With r2SCAN+rVV10, we obtain for a freestanding (011)-oriented Hf<sub>0.5</sub>Zr<sub>0.5</sub>O<sub>2</sub> thin film 8 cation layers thick, cut from the ferroelectric orthorhombic Pca2_1 phase (polarization along c, alternating Hf and Zr planes, 2 F⁻ adsorbed on the positive surface and as many O replaced by F on the negative surface per 37 Å² cell) (remark: not checked against measurements; the bare film is only metastable; it may have no barrier to the lower form; only metastable) a shift in bulk-based ionization potential from the bare-slab value (averaged over both surfaces) of -0.17 eV. With PBEsol, we obtain for the band of the antisymmetric Ir-O stretch of O bonded to C and Ir (mixed with the C-C stretch of CH3 bonded to C; one mode per cell) at the reacting site after the step Si-H* + Ir(acac)3 → Si-Ir(acac)2* + Hacac on 2×1-reconstructed (100) face of silicon with one hydrogen atom chemisorbed on every dimer atom (1.2 nm² surface cell) (remark: not checked against measurements; the product may have lower forms) an out-of-plane IR intensity per cell of 0.1 km/mol. Calculations on gallium substituting for aluminum next to an oxygen vacancy defect (Ga<sub>Al</sub>–Vac<sub>O</sub>) in corundum (Al<sub>2</sub>O<sub>3</sub>) (charge +1, spin 1/2, about C1 symmetry, nucleus: O with 3 Al at 1.86 to 1.97 Å and 1 Ga at 1.90 Å, 1.9 Å from the atom with the most spin) with DD-PBE0 on HSE06 geometries (remark: this charge is never the stable one) yield an isotropic ¹⁷O HFCC of -20.7 MHz, an A<sub>dip</sub>(¹⁷O) (A∥ = A<sub>iso</sub> + 2A_dip) of -5.93 MHz and a site spin magnetisation (Voronoi-cell integration) of 0.035 electrons. Calculations on the reaction SiH<sub>3</sub>Cl* → SiH<sub>2</sub>Cl* + H* on Ni-terminated δ-Ni<sub>2</sub>Si(100) (axes b < a < c) precovered with 2.9 PF<sub>3</sub> per nm² (supercell area of 1.05 nm²) with harmonic transition-state theory on r2SCAN+rVV10//rev-vdW-DF2 (remark: the same calculation in rev-vdW-DF2 missed its lab check on clean surfaces' barriers; an adsorbed state may be short-lived; it may split as it lands) yield a log10(k<sub>1</sub>/s⁻¹), forward step, T = 200 °C of 13.0, a log10(k<sub>1</sub>/s⁻¹), forward step, T = 300 °C of 13.1 and a log10(k<sub>1</sub>/s⁻¹), forward step, T = 400 °C of 13.1.